DFT results

RbCO2 (space group Pbam), neutral He interstitial, 32-atom cell by HSE => maximum host-atom displacement 0.221 Å
RhIrW2 (space group I4/mmm) by rMS-RPBEl => theoretical E_g 0.00 eV